First-principles data

PBEsol+DMFT at 600 K with a fixed double counting predicts that K$_{2}$CoMnS$_{4}$ (C2, monoclinic) (double counting: fixed, kelvin: 600) has a smaller of the magnetic-ion shares of the valence and conduction band edge states in DMFT, taken as 0 when no gap exists or a wide band sets it of 0.0 %.

PBEsol+DMFT at 600 K with a fixed double counting gives KNi4Se3 (P4/mmm) (double counting: fixed, kelvin: 600) a smaller of the magnetic-ion shares of the valence and conduction band edge states in DMFT, taken as 0 when no gap exists or a wide band sets it of 0.0 %.

PBEsol+DMFT at 600 K with a fixed double counting predicts that Cs2Ti2As2O (C2/m) (double counting: fixed, kelvin: 600) has a smaller of the magnetic-ion shares of the valence and conduction band edge states in DMFT, taken as 0 when no gap exists or a wide band sets it of 0.0 %.

PBEsol+DMFT at 600 K with a fixed double counting gives FeCoGaGe (F$\bar{4}$3m, cubic) (double counting: fixed, kelvin: 600) a smaller of the magnetic-ion shares of the valence and conduction band edge states in DMFT, taken as 0 when no gap exists or a wide band sets it of 0.0 %.

PBEsol+DMFT at 600 K with a fixed double counting predicts that ThFe$_{2}$Ge$_{2}$ (I4/mmm, tetragonal) (double counting: fixed, kelvin: 600) has a smaller of the magnetic-ion shares of the valence and conduction band edge states in DMFT, taken as 0 when no gap exists or a wide band sets it of 0.0 %.

PBEsol+DMFT at 1200 K with a fixed double counting predicts that L10 FeNi (double counting: fixed, kelvin: 1200) has a smaller of the magnetic-ion shares of the valence and conduction band edge states in DMFT, taken as 0 when no gap exists or a wide band sets it of 0.0 %.

PBEsol+DMFT at 600 K predicts that o-lithium manganese(III) oxide (double counting: following, kelvin: 600) has a smaller of the magnetic-ion shares of the valence and conduction band edge states in DMFT, taken as 0 when no gap exists or a wide band sets it of 64 %.

PBEsol+DMFT at 600 K with a fixed double counting predicts that ThCr2Si2-type SrCo$_{2}$P$_{2}$ (double counting: fixed, kelvin: 600) has a smaller of the magnetic-ion shares of the valence and conduction band edge states in DMFT, taken as 0 when no gap exists or a wide band sets it of 0.0 %.